We ran DFT (LDA) on Sc3Al2InN6 (#12) and found that its hole mass (harmonic mean over directions) is 0.288 m_e.